Simulation summary

KCu2S2 (P42/m) by r2SCAN+rVV10, for the best-conducting or the mean polarisation (remark: above a zero of ε1 at 0.60 eV that is too damped to count) => energy of the lowest plasmon for the best-conducting or the mean polarisation 2.20 eV
Tb2Pd2In (P4/mbm) by PBEsol, Reuss's bound at 300 K => Reuss bulk modulus at 300 K by PBEsol 91.2 GPa
Ag2In (Cmcm) by DFT (r2SCAN) => shear modulus 25.1 GPa, Young's modulus 68.4 GPa
YRe2SiC (Cmcm) by DFT (r2SCAN) => width of the hyperbolic range of photon energy 0.00 eV, chroma C* 11, lightness L* 79, redness a* -3, yellowness b* 10, least plasma energy over polarisations 2.31 eV